Simulation summary

SnGe in P-6m2, uniaxially strained by +1.5% along [0001], zero transverse strain | HSE | calculated band gap 0.0 eV
Ga₂Al₂BAs₅ in R3m, (10-10) plane strained biaxially by +0.5% | HSE | calculated band gap 0.8 eV
Al2AsSb in R3m, +2% uniaxial strain along [0001] | HSE | calculated band gap 1.1 eV
Na₂PbS₂ in P-3m1 | DD-r²SCANH | calculated band gap 2.8 eV
InGaO₃ in R3c, (0001) plane strained biaxially by +0.75% | HSE | calculated band gap 3.3 eV; vs experimental value: unstrained InGaO3 (β-Ga2O3 type, C2/m): band gap 3.3 eV (approximate)
Ba₂OsO₆ in P-3m1 | HSE | calculated band gap 2.3 eV
K2NaI2Br in Immm | PBEsol+D3(BJ) | calculated band gap 3.7 eV
BaPdCuGa in R3m, (0001) plane strained biaxially by -3% | TM | calculated band gap 0.0 eV
CuI (copper(I) iodide) in Cmme | DFT-LDA | calculated band gap 1.5 eV; vs experimental value: CuI (F-43m): band gap 3.0 eV (approximate)
CuAgZnSiS₄ in I-4 | HSE | calculated band gap 2.4 eV
SrAu₅ in F-43m | HSE12s | calculated band gap 0.0 eV
Cs2Bi2O5 in P1, -1.5% uniaxial strain along [100] | BEEF-vdW | calculated band gap 1.5 eV
MgPb₃O₄ in P-43m | GGA-PBEsol | calculated band gap 0.3 eV
Y₂MnZnC in P4/mmm | r²SCAN | calculated band gap 0.0 eV
NaAgS in Cmme | r²SCAN | calculated band gap 2.4 eV
BaCaCdAs₂ in Cmc2₁, same cell size and shape as BaCaCdSb₂ | mBEEF | calculated band gap 0.7 eV
CdHg2Zn2Se5 in R3m | HISS+SOC | calculated band gap 1.0 eV
Sn4Ge7Si in P3m1, -3% biaxial strain in the (0001) plane | HSE | calculated band gap 0.0 eV
ZrSiO₄ (zirconium silicate) in I-4, same cell size and shape as TiSiO₄ | DD-r²SCANH | calculated band gap 9.0 eV; vs experimental value: unstrained ZrSiO4 (body-centred tetragonal, I41/amd): band gap 6.5 eV (approximate experimental value)
Rb2ZrClI4Br in I4mm | B3PW91 | calculated band gap 3.2 eV
Bi₄TeSe₅ in Cm | AM05 | calculated band gap 0.3 eV
Li₂Ba₂ZrSe₄S in Cm | r²SCAN | calculated band gap 1.1 eV
Ag2CdGeTe4 in I-42m, on the lattice of Ag2CdSiTe4 | HSE | calculated band gap 0.6 eV
CsHI₂ in I4/mcm | rSCAN | calculated band gap 4.2 eV
Na₂LaScSeS₃ in Pm, same cell size and shape as Na₂YScSeS₃ | HSE | calculated band gap 2.6 eV
Ti6Al2As in P-62m, on the lattice of Ti6Ga2As | HSE | calculated band gap 0.0 eV
Pt3Cu in Cmmm | SOGGA | calculated band gap 0.0 eV
Sn₃Ge₂SiN₈ in R3m, P = 6 GPa | HSE | calculated band gap 2.2 eV
LaPdAl₄Ge₂ in R-3m | HSE12 | calculated band gap 0.0 eV
BiAlO₃ in Cm | r²SCANh+SOC | calculated band gap 3.1 eV
RbSbF₆ (rubidium hexafluoroantimonate) in Fm-3m, same cell size and shape as CsSbF₆ | DD-PBE0 | calculated band gap 13.6 eV
WMo2Cr in P4/mmm | HSE | calculated band gap 0.0 eV